Calculated properties

Calculations on the C<sub>N</sub> defect (next to 1 Nb and 5 Ti) in NbTi<sub>3</sub>N<sub>4</sub> in #65 (25% C-doped) with vdW-DF-cx yield a DOS near E<sub>F</sub> (about ±0.4 eV) of 0.364 states/eV per atom.
With EAM (force field), we obtain for Al<sub>2</sub>NiCo in #4 a frequency of the lowest Γ-point optical mode (negative values denote imaginary frequencies) of 127.4 cm⁻¹.
With r²SCAN+rVV10, we obtain for SnGeSSe3 in Pm a calculated HOMO-LUMO energy gap ΔE<sub>HL</sub> of 0.146 eV.
With PBEsol, we obtain for GeO<sub>2</sub> (germania) in #20 a cell parameter a of 5.034 angstrom, a b-axis lattice constant of 9.020 angstrom, a lattice constant c of 8.647 angstrom, a density of 3.540 g/cm^3, an average nearest-neighbor distance of 1.741 angstrom and a minimum atomic pair distance r<sub>min</sub> of 1.729 angstrom. When GeO2 (phase not stated) is measured, the density is 4.28 g/cm³.
Calculations on the (110) surface plane of chalcopyrite zinc silicon phosphide (film thickness 5.7 Å) with r2SCAN yield an electron affinity (EA) of 5.20 eV.
Calculations on a neutral In vacancy (site 2 of 3) in In3Al2P3As2 in Cm (30-atom cell, from the pure elements) with PBEsol (remark: doubtful) yield a ΔE<sub>f</sub> of 2.74 eV.
Calculations on Ni<sub>4</sub>Ti<sub>4</sub>SiGe<sub>3</sub> in #6 with SevenNet-l3i5 (machine-learned potential) yield a ΔH<sub>f</sub> of -0.75 eV/atom.
Calculations on the (111) surface plane of Cr (chromium) in #229 (film thickness 4.9 Å) with WC (remark: doubtful: it includes the strain energy of another functional's geometry) yield a surface energy γ of 3.84 J/m^2. Measurements on Cr (Im-3m) find a mean surface energy of 2.3 J/m² (solid-vapor, at the melting point).
Calculations on MgAl in R-3m with PBE+D3(BJ) yield a DOS near E<sub>F</sub> (about ±0.2 eV) of 0.415 states/eV per atom and a ⟨v<sub>F</sub>⟩ of 11.79 10⁵ m/s.
Calculations on an atomically thin sheet of SnSb<sub>2</sub>Te<sub>4</sub> in #166 (1 monolayer) with LAK yield an ionisation energy of 4.75 eV.
Calculations on the (11-20) surface plane of BaCaS<sub>2</sub> in #166 (film thickness 8.5 Å) with optB86b-vdW yield a calculated band gap E<sub>g</sub> of 2.15 eV.
With rev-vdW-DF2, we obtain for the (11-20) surface plane of Cd<sub>3</sub>S<sub>2</sub>Te in #164 (film thickness 4.0 Å) an ionisation energy of 5.77 eV.
With r2SCAN, we obtain for Al<sub>4</sub>Cu<sub>3</sub> in #12 a volume per atom of 13.7 Å3/atom.
With vdW-DF-C09, we obtain for SnSiGe2 in Pm a DOS near E<sub>F</sub> (about ±0.4 eV) of 0.071 states/eV per atom.
With LDA, we obtain for the In<sub>Ge</sub> defect (site 2 of 2) in a sheet of GeAsSe (substitution level 1/8) (remark: doubtful: it includes the strain energy of another functional's geometry) an energy of substitution of 0.61 eV.
Calculations on the (110) surface plane of Hf<sub>3</sub>C<sub>2</sub>N in #139 (film thickness 4.6 Å) with r2SCAN (remark: doubtful: it includes the strain energy of another functional's geometry) yield a surface energy γ of 1.93 J/m^2.
Calculations on SrBa in #221 with PBE yield a DOS near E<sub>F</sub> (about ±0.4 eV) of 1.516 states/eV per atom, a Hill-averaged shear modulus G<sub>H</sub> of 5.47 GPa, a VRH Young's modulus of 13.86 GPa, an enthalpy of mixing ΔH<sub>mix</sub> with respect to pure Im-3m strontium and Im-3m barium of 1.334 meV/atom, a Poisson's ratio (Voigt–Reuss–Hill average) of 0.266 and a longitudinal sound speed in the polycrystalline material of 2.327 km/s.
With PBE, we obtain for the (010) surface of GeSiO4 in Cc (13.3 Å film) a surface energy γ of 1.12 J/m^2.
Calculations on the Pt<sub>Ni</sub> defect in C15 Ni<sub>2</sub>La in #227 (substitution level 1/16) with r2SCAN yield a DOS near E<sub>F</sub> (about ±0.4 eV) of 0.632 states/eV per atom.
Calculations on SnHfGe<sub>2</sub>Si<sub>2</sub>N<sub>8</sub> in #6 with PET-MAD-S 1.6 (machine-learned potential) (remark: doubtful: the cell and its end members may not have kept one structure) yield a ΔE<sub>mix</sub> vs. P21/m SnGeSiN<sub>4</sub> and P21/m HfGeSiN<sub>4</sub> of 2.859 meV/atom.
With PET-MAD-S 1.6 (machine-learned potential), we obtain for Na2Se3 in Cmc21 a volume per atom of 24.8 Å3/atom.
With PET-OMat-S (machine-learned potential), we obtain for the (100) surface plane of D022 Ni<sub>3</sub>V in #139 (film thickness 7.1 Å) a surface energy γ of 2.69 J/m^2.
Calculations on the (010) surface of TiMo2 in P21/m (8.8 Å film) with EAM (force field) yield a surface energy γ of 1.89 J/m^2.
Calculations on the (110) surface plane of Na<sub>2</sub>BrCl in #123 (film thickness 11.5 Å) with PBE0@PBE yield an electron affinity (EA) of 1.28 eV.
Calculations on the As<sub>Si</sub> defect (site 1 of 3) in GeSi<sub>7</sub> in #146 (biaxial ε<sub>∥</sub> = -1.5% in (0001) ({111} in cubic indices), 1/28 substitution) with rSCAN yield a DOS near E<sub>F</sub> (about ±0.4 eV) of 0.159 states/eV per atom.
With PBE, we obtain for the (10-10) surface of TiTaAlC in P-3m1 (5.3 Å film) a surface energy γ of 2.56 J/m^2.
With PBEsol+U, we obtain for the (100) surface plane of AlVO<sub>4</sub> (aluminium vanadate) in #119 (film thickness 5.5 Å) a calculated band gap E<sub>g</sub> of 1.25 eV.
With HSE06@PBE, we obtain for an atomically thin sheet of MoWSe<sub>4</sub> in #51 (N = 3 layers) an electron affinity (EA) of 3.62 eV.
With r2SCAN, we obtain for the (010) surface plane of In<sub>3</sub>P<sub>2</sub>Sb in #44 (film thickness 6.4 Å) a surface energy γ of 0.72 J/m^2.
Calculations on the (100) surface plane of CrTaO<sub>4</sub> (chromium tantalate) in #65 (film thickness 12.9 Å) with PBEsol yield a surface energy γ of 1.58 J/m^2.
With AM05, we obtain for the neutral v<sub>Ge</sub> defect in Si<sub>2</sub>CGe in #160 (28-atom cell, chemical potentials of the pure elements) (remark: doubtful: it includes the strain energy of another functional's geometry) a ΔE<sub>f</sub> of -2.09 eV.
Calculations on Zr substituting for Ta (site 1 of 2) in Ta3Mo2C5 in C2/m (1 in 9) with PBE (remark: doubtful: it includes the strain energy of another functional's geometry) yield an energy of substitution of -0.78 eV.